Calculated properties

MVS predicts that BaAu2SiTe3Se [P1] (-1.6% uniaxial strain along [100]) has a theoretical electronic band gap of 0.9 eV.
PET-MAD-S 1.6 (machine-learned potential) predicts that RbKPdBr2Cl2 [P2/m] has a modulus of rigidity (Hill average) of 7.63 GPa, a polycrystalline Young's modulus (Hill) of 19.14 GPa, a highest zone-center phonon frequency of the computed cell of 312.8 1/cm, a ΔE_mix vs. Pmmm RbKPdBr4 and Pmmm RbKPdCl4 of -1.831 meV atom⁻¹, a Hill-averaged Poisson ratio of 0.254 and a longitudinal wave velocity of the polycrystalline aggregate of 2.633 km/s.
DFT-PBEsol gives Hf2TiZr6Ag3 [Cmmm] (+3% biaxial strain parallel to (001)) (remark: without LO-TO splitting) a maximum zone-center phonon frequency (no LO-TO splitting) of 213 1/cm.
TM gives Mg4STe2Se [Pm] a ΔE_mix vs. Amm2 Mg4STe3 and Amm2 Mg4SSe3 of 16.33 meV atom⁻¹.
DFT-r2SCAN predicts that In2MnZnF6 [Fm-3m] (-2% biaxial strain parallel to (110)) has a lowest ω_opt(Γ) (< 0 if imaginary) of -42.07 1/cm.
DFT-PBEsol gives InGaAsBi [P3m1] (keeping the InGaPBi lattice) a lowest ω_opt(Γ) (< 0 if imaginary) of 23.33 1/cm.
DFT-r2SCAN gives Na3In3Se4S2 [C2/m] an electron effective mass m* of 0.17 mₑ.
DFT-HSE06 predicts that Mg5S4Te [I-4m2] (+0.75% biaxial strain parallel to (001)) has a theoretical minimum direct band gap of 2.885 eV, a strain energy of 0.376 meV atom⁻¹ and a mean in-plane stress (negative in compression) of 0.332 GPa.
SevenNet-l3i5 (machine-learned potential) predicts that GeSe2 [I4/mcm] has a lowest ω_opt(Γ) (< 0 if imaginary) of -52.47 1/cm.
DFT-PBEsol predicts that Mg2La2Pd [I4/mmm] (keeping the Mg2Sc2Pd lattice) has a lowest ω_opt(Γ) (< 0 if imaginary) of 69.82 1/cm.
HSE03+SOC gives Ti2MoCu [P4/mmm] a volume of 15 Å³ per atom.
TASK predicts that YInAl2N4 [I-4] (+3% biaxial strain parallel to (001)) has a theoretical minimum direct band gap of 3.013 eV.